* diamond cubic Si in Fd-3m, Ge on Si's site next to S on Si's site, charge +1, spin 1/2, about C3v symmetry, nucleus: Ge with 3 Si at 2.36 Å, part of the defect and with the most spin: PBEsol on HSE06 geometries (remark: the isotropic part lacks core polarization) isotropic ⁷³Ge hyperfine constant -19.2 MHz, anisotropic ⁷³Ge hyperfine coupling constant b (A∥ = a + 2b) -11.9 MHz
* rutile germanium dioxide in P42/mnm, substitutional Rh on the Ge site, charge +1, spin 1, about D2h symmetry, nucleus: Ge with 6 O at 1.85 to 1.91 Å, 2.93 Å from the atom with the most spin, mean of 2 alike: HSE06 (remark: the isotropic part lacks core polarization) isotropic ⁷³Ge hyperfine constant 3.25 MHz, anisotropic ⁷³Ge hyperfine coupling constant b (A∥ = a + 2b) -0.05 MHz
* diamond-cubic Ge in Fd-3m, As on Ge's site next to a vacancy of Ge, at the measured lattice, charge -2, spin 1/2, about Cs symmetry, nucleus: Ge with 4 Ge at 2.45 to 2.46 Å, 4.31 Å from the atom with the most spin, mean of 2 alike: r2SCAN on HSE06 geometries (remark: probably depends on the cell's size; sensitive to the k-mesh; the isotropic part lacks core polarization) isotropic ⁷³Ge hyperfine constant -4.56 MHz, anisotropic ⁷³Ge hyperfine coupling constant b (A∥ = a + 2b) -1.04 MHz
* hexagonal lanthanum oxide, substitutional Ge on the La site next to substitutional Ge on the La site, charge -1, spin 1/2, about C1 symmetry, nucleus: Ge with 3 O at 1.93 to 1.97 Å, part of the defect, 4.18 Å from the atom with the most spin: DD-PBE0 on HSE06 geometries (remark: this charge is never the stable one; the isotropic part lacks core polarization) isotropic ⁷³Ge hyperfine constant -0.28 MHz, anisotropic ⁷³Ge hyperfine coupling constant b (A∥ = a + 2b) -0.04 MHz
* zinc-blende Si0.5Ge0.5, substitutional Sn on the Ge site next to the H interstitial, an ordered alloy, charge 0, spin 1/2, about C3v symmetry, nucleus: Ge with 4 Si at 2.39 to 2.41 Å and 1 H at 2.74 Å, 3.88 Å from the atom with the most spin, mean of 3 alike: PBEsol on HSE06 geometries (remark: this charge is never the stable one; sensitive to the k-mesh; rough, as it's sensitive to the k-mesh; the isotropic part lacks core polarization) isotropic ⁷³Ge hyperfine constant -5.74 MHz, anisotropic ⁷³Ge hyperfine coupling constant b (A∥ = a + 2b) -1.14 MHz
* wurtzite AlN in P63mc, Ge on Al's site next to Hf on Al's site, charge -1, spin 1/2, about Cs symmetry, nucleus: Ge with 3 N at 1.99 to 2.00 Å and 1 Hf at 2.59 Å, part of the defect, 2.59 Å from the atom with the most spin: r2SCAN on HSE06 geometries (remark: the isotropic part lacks core polarization) isotropic ⁷³Ge hyperfine constant 84.9 MHz, anisotropic ⁷³Ge hyperfine coupling constant b (A∥ = a + 2b) -6.40 MHz